First-principles data

Ba2Bi2O2TeS2 (C2/m) by MS0 (remark: doubtful: it includes the strain energy of another functional's geometry) → energy relative to the composition-weighted average of Ba2Bi2O2S3 and Ba2Bi2O2Te3 in their C2/m forms 25.79 meV/atom